* Sc₄AgZnGa₂ [R3̄m], titanium substituting for scandium (8-fold site), 1 out of 16: PBEsol (remark: doubtful) net magnetic moment of the simulation cell (spin only) 1.605 μB
* AlFe₉Si₆ [C2/m], distant pair: PBEsol (remark: doubtful) net magnetic moment of the simulation cell (spin only) 19.8 μB, pair association energy (negative favors association) -0.040 eV
* Cd₂GeAs₄ [Pnma], vanadium substituting for cadmium, 1 out of 8: r²SCAN+D3(BJ) net magnetic moment of the simulation cell (spin only) 3 μB, maximum atom-resolved spin moment 2.440 μB
* NbVI₆ [P3̄1m], neutral hydrogen interstitial, calculated in a cell of 24 atoms: r²SCAN+D3(BJ) net magnetic moment of the simulation cell (spin only) 6.998 μB, maximum atom-resolved spin moment 2.577 μB